r2SCAN run on Cu4Pt2Ni (space group P1) finished: total magnetic moment per atom = 0.09 μ_B/atom
HSE06 run on C4H8AgNO3S2 (space group P21/c) finished: calculated band-gap energy = 3.88 eV
r2SCAN run on CuCo4Sc5 (space group P4/mmm) (remark: metallic, and in good metals electrons carry most of the heat) finished: bulk modulus divided by modulus of rigidity = 1.70, longitudinal wave velocity = 5.65 km s⁻¹, vt = 3.24 km s⁻¹, Debye velocity = 3.60 km s⁻¹, Debye temperature (ΘD) = 427 K, glass limit of κ_lat = 1.1 W/(m K)
r2SCAN run on PdCdK2F6 (space group Fm-3m) finished: energy above the hull (EAH) = 40 meV atom⁻¹, cohesive energy Ec = 3.59 eV per atom, density ρ = 4.18 g/cm³
r2SCAN run on AuAg3F12 (space group P-1) finished: bulk modulus divided by modulus of rigidity = 2.15, longitudinal wave velocity = 2.63 km s⁻¹, vt = 1.41 km s⁻¹, Debye velocity = 1.57 km s⁻¹, Debye temperature (ΘD) = 193 K, glass limit of κ_lat = 0.51 W/(m K)
r2SCAN run on WV6Ge (space group Pm-3) finished: principal EFG component Vzz at the V site = -4.51 ×10²¹ V/m², η of the EFG at V = 0.11, unsigned quadrupole coupling constant (QCC) of V = 5.67 MHz, maximum vanadium nuclear quadrupole resonance (NQR) frequency = 1.21 MHz, principal EFG component Vzz at the W site = 0.00 ×10²¹ V/m², principal EFG component Vzz at the Ge site = 0.00 ×10²¹ V/m²
r2SCAN run on CuYCaSe3 (space group P21/m) finished: principal EFG component Vzz at the Ca site = -1.09 ×10²¹ V/m², η of the EFG at Ca = 0.99, unsigned quadrupole coupling constant (QCC) of Ca = 1.07 MHz, maximum calcium nuclear quadrupole resonance (NQR) frequency = 0.206 MHz, principal EFG component Vzz at the Y site = -0.82 ×10²¹ V/m², η of the EFG at Y = 0.15
r2SCAN run on GaYbLiF6 (space group P-31c) finished: η of the EFG at F = 0.35